{"formula": "HCl* dissociation into Cl* and H* on CO-covered Ir(111) (CO coverage 5.8 nm⁻²)", "case": "periodic surface cell of 1.03 square nanometres", "xc": "RPBE//rev-vdW-DF2", "remark": "not checked against measurements", "reaction energy relative to isolated adsorbed species, without coadsorbate interactions [eV]": -0.58}
{"formula": "amorphous InGaZnO4 of low density (4.75 g/cm³)", "case": "Ga atom (bonded to 4 O at 1.81 to 1.87 Å), defect-free, quenched sample 4", "xc": "LAK on r²SCAN geometries", "remark": "such values missed their lab check; a learned potential made the glass", "C_Q (e²qQ/h) of ⁷¹Ga [MHz]": -18.5}
{"formula": "Ba-site-substituted BaZrO3 in the perovskite structure (4 Ca per 8 f.u.)", "case": "stress-free crystal modeled by one SQS with Pm symmetry, pseudocubic lattice constants a ≤ b ≤ c", "xc": "r²SCAN+rVV10", "remark": "not checked against measurements; the perovskite cell's tilts and polarity may come from its cation order", "average M–X–M angle between connected octahedra [degrees]": 155.5, "greatest deviation of any interaxial angle from 90° [degrees]": 0.1}
{"formula": "aqueous ring-opening hydrolysis of Si(OH)2NH(SiH2NH)3 (a cluster representing silicon nitride) via H3PO4-assisted Si–N cleavage at Si(OH)2-NH", "case": "3 extra explicit H2O, [etchant] = 1 M, associative pathway", "xc": "LC-ωPBE-D3(BJ)/SMD//B3LYP-D4", "remark": "this method missed its lab check", "ΔG(separated reactants → reactant complex) at 25 °C [kJ/mol]": 20.9, "G_rel of the 1st TS (forming Si–O bond, 25 °C, zero at separated reactants) [kJ/mol]": 47.6, "G_rel of the 1st intermediate (adduct, T = 25 °C, referenced to separated reactants) [kJ/mol]": 32.9, "ΔG of TS2 vs. separated reactants (H transfer, 25 °C) [kJ/mol]": 45.5, "Gibbs energy ΔG of the 2nd intermediate (addition complex) relative to the infinitely separated reactants at 25 °C [kJ/mol]": 28.9, "ΔG‡ for Si-N bond cleavage via TS3 measured from the separated reactants at 25 °C [kJ/mol]": 40.2}
{"formula": "a-InGaZnO (In:Ga:Zn = 2:1:3)", "case": "O atom (bonded to 2 In and 2 Zn; 3.81 Å from the defect) at interstitial H (charge -1; as H on metal; nearest metals Zn at 1.6 Å, Zn at 1.9 Å, Zn at 2.1 Å, Zn at 2.3 Å and Zn at 3.0 Å)", "xc": "DFT (r2SCAN)", "remark": "not checked against measurements; a learned potential made the glass; usually not the lowest form at this charge; without the cell's charged background, about 0.2 eV higher per unit of positive charge; with the core hole its sign may differ", "initial-state contribution to the O 1s binding energy shift from the average over O atoms in the defect-free film [eV]": 0.19, "defect-induced initial-state shift in the O 1s binding energy of the same atom [eV]": -0.17}
{"formula": "Na–Cd pair (neutral atoms, isolated)", "case": "pair energy minus the sum of the isolated-atom energies, lowest state found", "xc": "scalar-relativistic LDA", "remark": "not checked against measurements", "pair interaction energy at an interatomic distance of 0.2 Å [eV]": 9616.7, "pair interaction energy at an interatomic distance of 0.25 Å [eV]": 5905.8, "pair interaction energy at an interatomic distance of 0.3 Å [eV]": 3878.7, "pair interaction energy at an interatomic distance of 0.35 Å [eV]": 2698.0, "pair interaction energy at an interatomic distance of 0.4 Å [eV]": 1938.3, "pair interaction energy at an interatomic distance of 0.45 Å [eV]": 1402.4}
{"formula": "subsurface interstitial B under the Al-terminated Al3Ta(110) surface", "case": "1.4 B atoms/nm², most stable site up to 2.15 Å deep", "xc": "rev-vdW-DF2", "maximum host-atom displacement Δr_max [Å]": 0.41, "host-lattice strain energy [eV]": 0.69}
{"formula": "H-transfer step from adsorbed CH2CNH to the Rh(111) surface, CH2CNH* → CHCNH* + H*", "xc": "rev-vdW-DF2", "carbon-hydrogen distance in the activated complex (bond being broken) [Å]": 1.59, "imaginary frequency of the transition state (magnitude, rigid slab) [cm-1]": 825, "net atomic Bader charges summed over the adsorbate in the transition state [e]": -0.39, "zero-point vibrational energy correction to the forward reaction barrier [eV]": -0.16}
{"formula": "non-crystalline In-Ga oxide of metal composition In:Ga = 1:5", "case": "O atom (neighbours Ga at 1.93 Å (which has 6 O), Ga at 1.99 Å (5 O), Ga at 2.16 Å (5 O), Ga at 2.20 Å (3 O); 2.96 Å from the defect) at an O vacancy holding one H (charge -1; as H on metal; the missing O was bonded to 1 In and 3 Ga; nearest metals Ga at 1.5 Å, Ga at 2.1 Å, Ga at 2.1 Å, In at 2.3 Å and In at 3.5 Å)", "xc": "r²SCAN ΔSCF", "remark": "not checked against measurements; a learned potential made the glass; metals trap two of the electrons, and in HSE06 such forms are almost never as stable as charge +1; without the cell's charged background, about 0.2 eV higher per unit of positive charge", "ΔBE(O 1s) relative to the O mean in the defect-free film [eV]": -0.25}
{"formula": "an N vacancy near the interface of Si2N2O on Si(001)", "case": "3.2 Å into the amorphous Si2N2O from interface 2, at a site bonded to 3 Si", "xc": "hybrid DFT (HSE06)", "remark": "one site in one model; this method missed its lab check", "(+1/-1) charge transition level above the Si VBM [eV]": 1.08, "separation of the Si conduction-band bottom from the +1/-1 charge-state transition level, E_CBM − ε [eV]": 0.04, "ε(+1/-1) − E_VBM, a-Si2N2O [eV]": 2.75, "depth of the (+1/-1) defect level below the conduction band edge of amorphous Si2N2O [eV]": 2.26}
{"formula": "Si(100)-(2×1), with one H on each dimer atom", "case": "band of the twist of CH2 bonded to C and Si (mixed with the rock of CH3 bonded to C; the higher in wavenumber of 2 such; one mode per cell) at the reacting site after the step Si-H* + Si(nPr)(OMe)3 → Si-Si(nPr)(OMe)2* + MeOH, 1.2 nm² cell", "xc": "DFT (PBEsol)", "remark": "not checked against measurements; the product may have lower forms", "infrared intensity per cell for polarization perpendicular to the surface [km/mol]": 0.8}
{"formula": "cyclo[C(CH2)CHCHCHCH]* + O* → cyclo[C(CH2)CCHCHCH]* + OH* on Pt(111)", "xc": "harmonic transition-state theory on r²SCAN+rVV10//rev-vdW-DF2", "remark": "the same calculation in rev-vdW-DF2 missed its lab check on barriers", "log₁₀(k1/s⁻¹), forward step, per site with θ = 1 for each adsorbed reactant, T = 200 °C": -3.3, "log₁₀(k1/s⁻¹), forward step, per site with θ = 1 for each adsorbed reactant, T = 300 °C": -0.4, "log₁₀(k1/s⁻¹), forward step, per site with θ = 1 for each adsorbed reactant, T = 400 °C": 1.6, "lg(k_rev/s⁻¹) at 300 °C, site-normalised, unit coverages": 7.1}
{"formula": "T-phase (P42/nmc) ZrO2 (110) film with 6 layers of metal ions and vacuum on both sides", "case": "indexed with a = 3.6 Å, b = 3.6 Å, c = 5.2 Å, coverage of 2 H2O per 26 Å² on each surface", "xc": "HSE06 on r²SCAN+rVV10 geometries", "remark": "not checked against measurements; sensitive to the arrangement of H; the k-mesh can miss a band edge", "ionisation potential averaged over the two faces [eV]": 6.71, "electron affinity referenced to the mean vacuum level of the two surfaces [eV]": 0.94, "calculated band gap (counting any surface states) [eV]": 5.78}
{"formula": "amorphous HfO2 with 6.7 OH per nm²", "case": "reaction O-H* + Ru(EtCp)2 → O-Ru(EtCp)* + EtCpH (Ru(EtCp)2 = bis(ethylcyclopentadienyl)ruthenium) at a full inhibitor layer of 3-hexyne (bound by hexyne + H* → C6H11*; 2.5 per nm²), less one molecule per cell,, 1.19 nm² cell, gas at 10 Pa", "xc": "transition-state theory on ωB97M-V//r²SCAN+rVV10", "remark": "not checked against measurements; from a constrained structure, not a true saddle; one patch of a glass that a learned potential made; with estimated vibrations", "log10 of the reactive sticking coefficient at 250 °C": -20.4}
{"formula": "the gas-phase dissociative ionization e⁻ + C6H5I → C6H4I⁺ (SMILES Ic1[c]cccc1) + H + 2 e⁻", "case": "parent molecule: iodobenzene", "xc": "CCSD(T)//ωB97X-D3(BJ)", "Eth (thermochemical, 0 K) [eV]": 13.14}
{"formula": "substitutional O at a top-layer Si site of Co/Si-terminated CoSi(100)", "case": "O shifts off the site during geometry optimization", "xc": "r²SCAN+rVV10 on rescaled rev-vdW-DF2 geometries", "remark": "the same calculation in rev-vdW-DF2 missed its lab check on pure metals; the slab may have a lower magnetic state", "segregation energy E_seg with respect to the same type of site at a depth of 4.4 Å (negative if this site is favoured) [eV]": -1.83}
{"formula": "Al(CH3)3* + RhCl(CO)2* → Al(CH3)3Cl* + Rh(CO)2* on RhAl(110) (Al/Rh termination)", "xc": "harmonic transition-state theory on r²SCAN+rVV10//rev-vdW-DF2", "remark": "the same calculation in rev-vdW-DF2 missed its lab check on barriers", "log₁₀(k1/s⁻¹), forward step, per site with θ = 1 for each adsorbed reactant, T = 200 °C": 10.3, "log₁₀(k1/s⁻¹), forward step, per site with θ = 1 for each adsorbed reactant, T = 300 °C": 10.8, "log₁₀(k1/s⁻¹), forward step, per site with θ = 1 for each adsorbed reactant, T = 400 °C": 11.1}
{"formula": "gas-phase reaction HfI4 + B(OH)(OSiH3)2 → Hf(OB(OSiH3)2)I3 + HI", "case": "second reactant: a molecular model of boron's hydroxyl; surface modeled: silica", "xc": "PW6B95-D3(BJ)//ωB97X-D3(BJ)", "remark": "not checked against measurements; the new group bends back onto the metal, which a surface may not allow", "reaction enthalpy ΔHr (298 K) [kJ/mol]": -11.0}
{"formula": "gaseous As(CF3)⁺", "case": "rearranged, cation of: (trifluoromethyl)arsenic", "xc": "ωB97M-V//ωB97X-D3(BJ)", "multiplicity of the most stable spin state": 2}
{"formula": "gas-phase dissociation Ru(EtCp)Me(CO)2⁻ → RuMe(CO)2⁻ + EtCp", "xc": "ωB97M-V//ωB97X-D3(BJ)", "remark": "not checked against measurements", "fragmentation energy at 0 K [eV]": 2.51}
{"formula": "amorphous Si3N4 with surface densities of 4.3 NH2 and 4.3 NH per nm²", "case": "MoCl5 adsorbed on a full inhibitor layer of butylamine (bound by BuNH2 → C4H11N*; 1.7 per nm²), less one molecule per cell,, 1.16 nm² periodic slab model", "xc": "r²SCAN+rVV10", "remark": "a better pose may have been missed; one patch of a glass that a learned potential made; the slab has a lower form", "minimum Cl(molecule)–H(surface) distance [Å]": 2.53, "d(Cl_mol···H_inh), shortest [Å]": 2.33, "minimum Mo(molecule)–N(surface) distance [Å]": 2.26, "Mo height of the precursor above the pristine layer's top heavy atom [Å]": -0.4, "net QTAIM (Bader) charge of the adsorbed species [e]": -0.46}
{"formula": "antipolar orthorhombic (Pbca) ZrO2 with La on 6.25% of the cation sites, Ti on 3.12% of the cation sites and compensating vacancies on 1.56% of the O sites", "case": "stress-free, one quasi-random Zr29La2TiO63 cell", "xc": "DFT (r2SCAN)", "remark": "not checked against measurements", "shortest pseudocubic lattice parameter [Å]": 5.069, "intermediate edge length of the pseudocubic cell [Å]": 5.137, "largest of the three pseudocubic cell lengths [Å]": 5.287}
{"formula": "polar orthorhombic (Pca21) ZrO2 with Cr on 12.5% of the cation sites and compensating vacancies on 3.12% of the O sites", "case": "stress-free, one quasi-random Zr28Cr4O62 cell, uniform polarization reversal with the polar and spacer layers swapping roles", "xc": "DFT (r2SCAN)", "remark": "the same calculation in r2SCAN+rVV10 missed its lab check; real films switch at far lower fields", "intrinsic Ec from the steepest slope of the path (forward) [MV/cm]": 12.0, "homogeneous-switching coercive field from the path's steepest slope, backward [MV/cm]": 16.4}
{"formula": "zinc-blende Si0.5Ge0.5", "sg": "No. 216", "case": "vacancy–vacancy defect pair (V_Si–V_Ge), an ordered alloy, charge -3, spin 1/2, about C1 symmetry, nucleus: Si with 4 Ge at 2.41 to 2.45 Å, 5.57 Å from the atom with the most spin", "xc": "r²SCAN on HSE06 geometries", "remark": "sensitive to the k-mesh", "net spin within the atom's Voronoi cell [electrons]": 0.030}
{"formula": "clean ruthenium (0001) surface", "case": "reaction Hf(NO3)4 → HfN4O12* (with its ring open) at a full inhibitor layer of acetic acid (bound by AcOH → C2H3O2* + ½ H2; 7.6 per nm²), less one molecule per cell,, surface cell area 1.57 nm², p = 10 Pa", "xc": "transition-state theory on rev-vdW-DF2//r²SCAN+rVV10", "remark": "not checked against measurements; from a constrained structure, not a true saddle; the top may be a constrained point on the way into the layer; with estimated vibrations", "decadic logarithm of the reverse reaction rate constant, k in s⁻¹, at 250 °C": -3.4, "log10 of the reactive sticking coefficient at 250 °C": -5.6}
{"formula": "the gas-phase dissociation NbF5(CO) → NbF4(CO) + F", "xc": "r²SCAN-D4//ωB97X-D3(BJ)", "remark": "not checked against measurements", "BDE at 0 K [eV]": 5.32}
{"formula": "Si4O5N2 in the amorphous state", "case": "reaction Si-N + H2O → Si-OH + H-N of one molecule with one Si-N bond, attack at Si bearing 3 O and 1 N, one 1.76 Å bond chosen as representative, leaving N attached to 3 Si with its other bonds 111° and 119° from it", "xc": "r²SCAN on r²SCAN+rVV10 geometries", "remark": "the same calculation in r2SCAN+rVV10 missed its lab check on reaction energies; a learned potential made the glass", "energy change on reaction, starting from the free gas and the gas-free glass (negative when favoured) [eV]": 0.59}
{"formula": "neutral Ge–Sn bond hydrolysis in GeH2(OH)–SnH3 (GeSn cluster model) in water", "case": "3 additional explicit water molecules, pure water, direct pathway without an adduct, not the lowest path found", "xc": "PBE0-D3(BJ)/SMD//B3LYP-D4", "remark": "this method missed its lab check", "Gibbs free energy of activation ΔG‡ at 25 °C for the greatest climb from the reactants or any previously reached minimum [kJ/mol]": 111.4}
{"formula": "SiH3SiH2SiH2* → SiH3SiH2* + SiH2* on Ni-terminated δ-Ni2Si(100) (b < a < c)", "xc": "harmonic transition-state theory on RPBE//rev-vdW-DF2", "remark": "an adsorbate has partly split; only an estimate, as no saddle converged", "base-10 logarithm of the forward reaction rate constant in s⁻¹ at 200 °C": 5.5, "base-10 logarithm of the forward reaction rate constant in s⁻¹ at 300 °C": 6.9, "base-10 logarithm of the forward reaction rate constant in s⁻¹ at 400 °C": 7.9}
{"formula": "ordered Hf0.5Zr0.5O2", "sg": "No. 7", "case": "vacancy–vacancy defect pair (V_O–V_Hf), polar orthorhombic phase, alternating Hf/Zr (001) layers, charge state -2, O site coordinated by 2 Hf (2.04–2.13 Å) and 1 Zr (2.17 Å)", "xc": "DFT (r2SCAN)", "Q_O (Bader, single atom at r = 2.2 Å from the defect centre) [e]": -1.26, "Q_O (Bader, single atom at r = 2.5 Å from the defect centre) [e]": -1.27, "Q_O (Bader, single atom at r = 2.7 Å from the defect centre) [e]": -1.25, "Bader charge of one O atom 2.8 Å from the defect center (lower value of the 2 types at that distance) [e]": -1.32, "O QTAIM charge (single atom, 2.8 Å from the defect centre, higher-valued of 2 site types there) [e]": -1.24, "Q_O (Bader, single atom at r = 3.0 Å from the defect centre) [e]": -1.34}
{"formula": "TaO + F⁺ + 2e⁻ channel in the electron ionization of gas-phase TaOF", "xc": "ωB97M-V//ωB97X-D3(BJ)", "remark": "not checked against measurements; spin-contaminated", "Eth (thermochemical, 0 K) [eV]": 23.33}
{"formula": "Mo(110), with half a layer of O in threefold hollows (2×1), after adsorbing 14.3 Cl per nm²", "case": "removal of one surface atom as MoCl2(g), 1.12 nm² cell", "xc": "rev-vdW-DF2//r²SCAN+rVV10", "remark": "not checked against measurements; a rebuilt layer, which a real surface needn't reach; an upper bound", "lowest removal energy found among the sites, with any ligands supplied by the surface [eV]": 3.61}